Simulation summary

PET-MAD-S 1.6 (machine-learned potential) gives rhombohedral GaInSe$_2$ (R3m, no. 160) a bulk modulus of 28 GPa.
MACE-MPA-0 (machine-learned potential) gives CdHg3Bi4As4 (P3m1) (remark: doubtful: it relaxed to a cell whose proportions differ from the given one's by over 8%) a bulk modulus of 18 GPa.
DFT-PBEsol gives tetragonal Y$_2$SiTe (I4$_1$/amd, no. 141) a bulk modulus of 68 GPa.
rVV10 gives rhombohedral PbAs$_2$Te$_4$ (R$\bar{3}$m, no. 166) a bulk modulus of 40 GPa.
DFT-HSE06 predicts that orthorhombic Sr$_2$NiAgSi$_6$ (Amm2, no. 38) has a bulk modulus of 83 GPa.
PET-OMAD-S (machine-learned potential) gives CsCl-type LuHg (Pm-3m) a bulk modulus of 75 GPa.
PET-OMAD-S (machine-learned potential) gives rhombohedral YScO$_3$ (R3c, no. 161) a bulk modulus of 150 GPa.
DFT-PBEsol predicts that Fe9Al2Zn (P-3m1) has a bulk modulus of 170 GPa.
SevenNet-l3i5+D3(BJ) (machine-learned potential) gives rhombohedral Cd$_5$SSe$_4$ (R3m, no. 160) a bulk modulus of 51 GPa.
SevenNet-l3i5 (machine-learned potential) gives HfZr2MoN4 (Pmmm) a bulk modulus of 277 GPa.
DFT-PBEsol gives trigonal KNaCu$_2$Se$_2$ (P$\bar{3}$m1, no. 164) a bulk modulus of 42 GPa.
MACE-MPA-0 (machine-learned potential) predicts that triclinic Cs$_3$RbTlBr$_5$ (P1, no. 1) has a bulk modulus of 10 GPa.